Q: What does transition-state theory on RPBE//r2SCAN+rVV10 give for the reaction O-Hf(NEt2)3* + H2O → O-Hf(NEt2)2(OH)* + HNEt2 (co-reactant's ligand exchange; following O-H* + Hf(NEt2)4 → O-Hf(NEt2)3* + HNEt2; the grafted Hf is bonded to two O of the surface) on hydroxylated monoclinic HfO2(-111), with 2.3 terminal OH and 2.3 bridging OH per nm² (1.31 nm² cell) (remark: r2SCAN+rVV10 missed its lab check on barriers; a higher saddle may lie on the way; the barrier may be largely the molecule's release from another site)?
A: The log10 of the reaction rate per free site in s⁻¹ from the gas at 1 Torr and 300 °C is -7.2, the log10 of the reaction rate per free site in s⁻¹ from the gas at 1 Torr and 400 °C is -5.8, the log10 of the rate constant in s⁻¹ from the adsorbed state at 100 °C is -6.5, the log10 of the rate constant in s⁻¹ from the adsorbed state at 200 °C is -2.4, the log10 of the rate constant in s⁻¹ from the adsorbed state at 300 °C is 0.2 and the log10 of the rate constant in s⁻¹ from the adsorbed state at 400 °C is 2.1.

Q: What does DFT-PBEsol give for ScPdZn (Cmcm) (r2SCAN structure, axes a < c < b)?
A: The Fermi velocity averaged over the Fermi surface is 5.57 ×10⁵ m/s.

Task: estimate the PBEsol ΔSCF on r2SCAN+rVV10 geometries result for a surface Ru atom (bonded to H and 9 Ru, and to Si of the adsorbate; 0.1 Å above the adsorbate-free surface's top heavy atom) beside intact adsorbed SiH2 on bare Ru(0001) (coverage 0.99 per nm²) (remark: its lab check passed, but had no case like this; partly dissociated, with a bond stretched by over 18%; at best metastable, as a reacted form is lower).
Answer: Ru 3d5/2 core-level binding energy (CLBE, Fermi-level reference, aligned to one measured peak) 279.80 eV and XPS chemical shift of Ru 3d5/2 from the substrate component -0.19 eV

Q: What does CCSD(T)//ωB97X-D3(BJ) give for the gas-phase dissociation SiHF → SiH + F (remark: not checked against measurements)?
A: The bond dissociation energy (BDE) at 0 K is 6.16 eV.

Q: What does transition-state theory on RPBE//r2SCAN+rVV10 give for the etch step (*N)2(*NH)Si(NH2) + HF(g) → (*N)2SiF(NH2)···*NH2 (HF adding across the Si-N back bond (to *NH)) on amorphous Si$_3$N$_4$ surface terminated with 4.3 NH$_2$ and 4.3 NH per nm² (at the Si that starts bonded to N at 1.71, N at 1.71, N at 1.81 and N at 1.85 Å, 1.16 nm² cell) (remark: r2SCAN+rVV10 missed its lab check on barriers; a lower path may exist; its edge-sharing tetrahedra may be unusually reactive; one patch of a glass that a learned potential made; one site of one small amorphous model; the surface is metastable, as it has a lower form)?
A: The log10 of the reaction rate per free site in s⁻¹ from the gas phase at 1 Torr and 250 °C is -9.1, the log10 of the reaction rate per free site in s⁻¹ from the gas phase at 1 Torr and 600 °C is -4.6, the log10 of the rate constant in s⁻¹ for reaction from the adsorbed state at 25 °C is -16.8, the log10 of the rate constant in s⁻¹ for reaction from the adsorbed state at 250 °C is -4.4 and the log10 of the rate constant in s⁻¹ for reaction from the adsorbed state at 600 °C is 2.2.

Task: estimate the DFT-r2SCAN result for the hcp Ru(0001) / CrB-type HfAl(001) junction (listed from the bottom up, matched at 8:3 surface cells, strained by up to 2%, close-packed rows parallel) (remark: this method missed its lab check; an idealized interface; it has moments that may be an artifact).
Answer: W$_a$ for HfAl over Ru 4.27 J/m^2

Q: What does ωB97X-D3(BJ) give for gaseous YBr3⁺ (doublet, cation of: yttrium tribromide)?
A: The Y Hirshfeld charge is 0.99 e, the min. signed Hirshfeld charge on one Br atom is -0.12 e, the highest q$_{Hirshfeld}$ among the Br atoms is 0.07 e, the Hirshfeld spin density on Y is 0.01, the minimum Hirshfeld spin population on any Br atom is 0.00 and the most positive spin population of an individual bromine atom from Hirshfeld analysis is 0.49.

Q: What does HSE06 on r2SCAN geometries give for an O atom (neighbours Ga at 1.92 Å (which has 4 O), In at 2.15 Å (6 O), In at 2.36 Å (6 O), In at 2.39 Å (6 O); 2.35 Å from the defect) at interstitial H (charge -1; as H on metal; nearest metals Ga at 1.5 Å, Ga at 2.5 Å, In at 2.6 Å, In at 3.0 Å and In at 3.1 Å) in amorphous oxide with a metal composition of In:Ga:Zn = 2:2:1 (remark: such values missed their lab check; a learned potential made the glass; usually not the lowest form at this charge; includes a lasting rearrangement of the glass)?
A: The ¹⁷O C_Q is 3.24 MHz and the η$_Q$ is 0.71.